r²SCAN+rVV10 predicts that the band of the rock of CH2 bonded to C and Ga (3 modes per cell) at the reacting site after the step O-H* + GaEt3 → O-GaEt2* + C2H6 on (-111) facet of monoclinic HfO2 hydroxylated to 2.3 terminal and 2.3 bridging OH sites per nm² (1.3 nm² surface cell) (remark: not checked against measurements; the product may have lower forms) has an infrared intensity (per cell, field normal to the surface) of 130 km/mol. rev-vdW-DF2 gives the band of the antisymmetric Hf-Cl stretch of Cl bonded to Hf (one mode per cell) at the reacting site after the step Y-O-H* + HfCl4 → Y-O-HfCl3* + HCl (earlier: YCp3 binds at O-H and loses Cp as CpH, then H2O replaces the grafted group's Cp with OH, releasing CpH (twice)) on low-cristobalite SiO2(101) (single-silanol coverage: 4.9 nm⁻²) (1.6 nm² surface cell) (remark: not checked against measurements; one OH had gained or lost an atom beforehand, which the equation doesn't show; the product may have lower forms; less sure, as it couples to atoms that were held) an infrared intensity (per cell, field normal to the surface) of 8.8 km/mol. PBEsol gives the band of the bend of OH bonded to two Al (the highest in wavenumber of 4 such; one mode per cell) at the reacting site after the step O-SiMe3* + AlMe3 → O-AlMe2* + SiMe4 (earlier: SiMe3(NMe2) binds at O-H and loses NMe2 as HNMe2) on hydroxylated α-Al2O3(0001), with 15.3 bridging OH per nm² (1.4 nm² cell) (remark: not checked against measurements; the product may have lower forms) an infrared intensity (per cell, field normal to the surface) of 2.2 km/mol. PBEsol predicts that the band of the wag of BH2 bonded to two Ge (one mode per cell) at the reacting site after the step B2H6(g) → BH3* + BH3(g) (at the two atoms of one dimer (bare Ge and bare Ge)) on otherwise H-covered Ge(001)-2×1 (2.6 nm² cell) (remark: not checked against measurements; the product may have lower forms; rough, from few k-points) has an infrared intensity (per cell, summed over both in-plane directions) of 10 km/mol.